First-principles data

rutile SnO2, In–In defect pair (In_Sn–In_Sn), charge 0, spin 1, about Cs symmetry, nucleus: Sn with 6 O at 2.01 to 2.13 Å, 2.13 Å from the atom with the most spin by hybrid DFT (HSE06) (remark: the isotropic part lacks core polarization) -> Fermi contact term of the ¹¹⁹Sn hyperfine interaction 74.9 MHz, A_dip(¹¹⁹Sn) (A∥ = A_iso + 2A_dip) 3.22 MHz